Simulation summary

orthorhombic CsLuF4 (No. 63)
functional: DFT (r2SCAN)
ε_∞: 2.09
lowest optical phonon frequency at Γ: -32 cm-1
max. Gamma-point phonon frequency (incl. LO/TO splitting): 497 cm-1

NaNbOF4 (C2)
functional: r2SCAN+rVV10
magnetic moment: 0.00 μB per atom

ThCr2Si2-type BaCu2S2
functional: DFT-PBE
electron effective mass m*: 0.31 mₑ

orthorhombic RaBaCu4As4 (No. 65)
functional: DFT-PBEsol
volume: 20.4 A^3/atom

tetragonal ScHf2ZrN4 (No. 123)
functional: DFT (r2SCAN)
formation energy: -2.01 eV per atom

tetragonal HfP2 (No. 129)
functional: DFT-PBEsol
calculated density: 8.36 g cm⁻³
N(E_F): 0.36 per eV per atom
experiment: HfP2 (Pnma): density 8.165 g/cm³ (X-ray)

orthorhombic Li7B2 (No. 65)
functional: DFT (r2SCAN)
formation energy: -0.08 eV per atom

orthorhombic CaTi2N3 (No. 71)
functional: DFT (r2SCAN)
formation energy: -1.71 eV per atom

rhombohedral SrAg4Sb2 (No. 166)
functional: r2SCAN+rVV10
formation energy: -0.36 eV per atom

tetragonal Li2HgIn2 (No. 139)
functional: r2SCAN+rVV10
calculated band gap: 0.00 eV

monoclinic BeGeN2 (No. 6)
functional: a calculation of effective masses (r2SCAN on HSE06's structure, without spin-orbit coupling)
avg. m_h*: 1.07 mₑ
conduction-band density of states effective mass: 0.31 mₑ
lightest principal electron mass: 0.25 mₑ
heaviest principal electron mass: 0.38 mₑ
CB to CB+1 separation ΔE at the CBM k-point: 0.79 eV
hole DOS mass: 1.29 mₑ

tetragonal SbCl4F (No. 82)
functional: r2SCAN+rVV10
volume: 26.4 A^3/atom

monoclinic RuSi2P2 (No. 9)
functional: DFT (r2SCAN)
ε_∞: 16.10
min. optical phonon freq.: 139 cm-1
max. Gamma-point phonon frequency (incl. LO/TO splitting): 534 cm-1
largest principal refractive index: 4.07
average Ru BEC: -4.96 e

monoclinic Na3(BF4)F2 (No. 11)
functional: r2SCAN+rVV10
remark: without LO-TO splitting
highest optical phonon frequency at Γ: 1142 cm-1

hexagonal KBaAs (No. 194)
functional: r2SCAN+rVV10
formation energy: -1.01 eV per atom

hexagonal Hf2PS (No. 187)
functional: DFT-PBEsol
volume: 17.3 A^3/atom